* monoclinic P3Tc2 [No. 12], neutral P vacancy defect (site 3 of 3), 30-atom cell, P-rich: PBEsol formation enthalpy 2.11 eV